DFT results

Calculations on an unsupported 6-cation-layer Hf0.5Zr0.5O2 (-111) slab cleaved from the monoclinic P21/c phase (Hf and Zr in alternate planes, with 2 H2O taken up on each face, doped with 2 La for Hf and 1 O vacancy per 44 Å² cell, dopants in the second cation layer at the face with the higher vacuum level before doping) with r2SCAN+rVV10 (remark: this method missed its lab check) yield a seg. energy w.r.t. mid-film (negative means favorable) of -0.146 eV per La.
With one-shot HSE06 on r2SCAN+rVV10 orbitals and geometries, we obtain for an unsupported 6-cation-layer HfO2 (-111) slab cleaved from the monoclinic P21/c phase (bare, doped with 2 La for Hf and 1 O vacancy per 44 Å² cell, dopants in the second cation layer) (remark: the same calculation in r2SCAN+rVV10 missed its lab check; includes a move of the O vacancy to the surface) a seg. energy w.r.t. mid-film (negative means favorable) of -0.332 eV per La.
With r2SCAN on r2SCAN+rVV10 geometries, we obtain for a free-standing (001) film of 6 cation layers cut from polar orthorhombic (Pca21) ZrO2 (polar axis c, 1×2 cell, with 2 × (OH⁻ added on the positive face and H⁺ added on the negative face), doped with 2 La for Zr and 1 O vacancy per 53 Å² cell, dopants in the outermost cation layer at the polarization's negative face) (remark: the same calculation in r2SCAN+rVV10 missed its lab check; the doped film is only metastable with the dopants in the middle; includes a rearrangement of a face with the dopants in the middle) a seg. energy w.r.t. mid-film (negative means favorable) of -0.821 eV per La.